DFT results

Ca₂La₆CoRu in #225 by r²SCAN → mean Bader charge on calcium atoms 0.58 e, mean Bader charge on lanthanum atoms 0.42 e, mean Bader charge on cobalt atoms -1.72 e, mean Bader charge on ruthenium atoms -1.94 e
CsIn₃F₁₀ in #51 by r²SCAN → incompressibility 48 GPa
RbCuHF₆ in #1 by HSE06 → computed E_gap 3.09 eV
ScCuAl in #74 by r²SCAN → interband contribution to ε2 at 0.5 eV 89, interband contribution to ε2 at 0.75 eV 48, interband contribution to ε2 at 1 eV 32, interband contribution to ε2 at 1.25 eV 26, interband contribution to ε2 at 1.5 eV 21, interband contribution to ε2 at 2 eV 12
Mg14ZrAl in P-6m2 by r²SCAN → number of interstitial electrons per formula unit 0.25
YW₂Si₂C in #123 by r²SCAN → (ρλ)_max (worst transport axis) 18.6 ×10⁻¹⁶ Ω m²
Hf₄ZnP in #97 by r²SCAN → volume per atom 18.5 A^3/atom
Ni₇Ge in #225 by r²SCAN → ωp 3.91 eV, vF,rms 2.67 ×10⁵ m/s, resistivity–mean free path product (ρλ) 10.6 ×10⁻¹⁶ Ω m², current spin polarization 23 %